Cl_i in Si2ON2 (disilicon dinitride oxide) [Cmc21] (with the pure elements as reservoirs) was studied in r2SCAN with HSE06 band edges (remark: a lower state may be missing; not checked against measurements), where its formation energy with Fermi level in mid gap equals 1.39 eV and its most stable charge with Fermi level in mid gap equals -1 e.

Within hybrid DFT (HSE06), Pb on Mo's site in 2H-MoS2 [P63/mmc] (with the pure elements as reservoirs) (remark: a hybrid suits this metal reservoir poorly; not checked against measurements) is found to have a formation energy with Fermi level in mid gap of 6.71 eV, a most stable charge with Fermi level in mid gap of -1 e, a formation energy with Fermi level at valence band top (charge 0) of 7.06 eV, a formation energy with Fermi level at valence band top (charge -1) of 7.44 eV and a formation energy with Fermi level at valence band top (charge -2) of 8.41 eV.

Within hybrid DFT (HSE06), Ru on Al's site in AlSb [F-43m] (with the pure elements as reservoirs) (remark: a hybrid suits this metal reservoir poorly; not checked against measurements) is found to have a formation energy with Fermi level in mid gap of 2.38 eV, a most stable charge with Fermi level in mid gap of 0.00 e, a formation energy with Fermi level at valence band top (charge +1) of 1.87 eV, a formation energy with Fermi level at valence band top (charge 0) of 2.38 eV, a formation energy with Fermi level at valence band top (charge -1) of 3.46 eV and a formation energy with Fermi level at valence band top (charge -2) of 4.63 eV.

Er on Zr's site in ZrO2 [P42/nmc] (with the pure elements as reservoirs) was studied in rev-vdW-DF2 with HSE06 band edges (remark: the guest's 4f shell is frozen; not checked against measurements), where its formation energy with Fermi level in mid gap equals 0.61 eV and its most stable charge with Fermi level in mid gap equals -1 e.

N_Se in cristobalite-like germanium diselenide [I-42d] (with the pure elements as reservoirs) was studied in hybrid DFT (HSE06) (remark: a lower state may be missing; not checked against measurements), where its formation energy with Fermi level in mid gap equals 2.01 eV, its most stable charge with Fermi level in mid gap equals -1 e, its formation energy with Fermi level at valence band top (charge +1) equals 2.56 eV, its formation energy with Fermi level at valence band top (charge 0) equals 2.69 eV and its formation energy with Fermi level at valence band top (charge -1) equals 3.25 eV.

Within rev-vdW-DF2 with HSE06 band edges, interstitial W in zinc-blende GeSi [F-43m] (with the pure elements as reservoirs) (remark: a lower state may be missing; not checked against measurements) is found to have a formation energy with Fermi level in mid gap of 3.83 eV and a most stable charge with Fermi level in mid gap of 0.00 e.

Ti_Ce in fluorite cerium dioxide (with the pure elements as reservoirs) was studied in rev-vdW-DF2 with HSE06 band edges (remark: not checked against measurements), where its formation energy with Fermi level in mid gap equals 2.79 eV and its most stable charge with Fermi level in mid gap equals 0.00 e.

Within rev-vdW-DF2 with HSE06 band edges, F_i in tetragonal tin monoxide (with the pure elements as reservoirs) (remark: an unsure finite-size correction; a lower state may be missing; not checked against measurements) is found to have a formation energy with Fermi level in mid gap of -2.33 eV and a most stable charge with Fermi level in mid gap of -1 e.